Calculations on V₃Ga₂N (space group P4₁32) with PET-OMat-S (machine-learned potential) yield a formation energy of -0.6 eV per atom.